Compound, Space group, Method, Remark, ΔE_mix vs. I4/mmm Rb4OBr2 and I4/mmm Cs4OBr2 [meV per atom]
orthorhombic CsRb3OBr2, #71, TPSS, doubtful: it includes the strain energy of another functional's geometry, 17.02
Cs2Rb2OBr2, I4/mmm, DFT-LDA, doubtful: it includes the strain energy of another functional's geometry, -32.08